First-principles data

When Ti3Co2Cu in P-3m1, #164 is calculated with SCAN+rVV10, the computed band gap is 0.0 eV.
When La2YScO6 in P-6m2, #187 (-3% uniaxial strain along [0001]) is calculated with hybrid DFT (HSE06), the lattice constant a is 6.088 Å, the lattice constant c is 5.967 Å, the density is 4.402 g/cm³, the mean distance to the nearest neighbour is 2.236 Å, the shortest distance from Sc to its first shell of neighbours is 2.188 Å and the longest distance from Sc to its first shell of neighbours is 2.188 Å.